ordered Zn0.75Cd0.25As2 [C222], neutral antisite Cd on the Zn sublattice (Cd(Zn)) (site 2 of 2), 24-atom cell, chemical potentials of the pure elements by r²SCAN → defect formation enthalpy ΔH_f 0.1 eV
ordered Ge1.5Si1.5N4 [P-6], neutral N-site vacancy (V(N)) (next to 3 Ge), 28-atom cell, chemical potentials of the pure elements by GGA-PBE (remark: doubtful: it includes the strain energy of another functional's geometry) → defect formation enthalpy ΔH_f 2.5 eV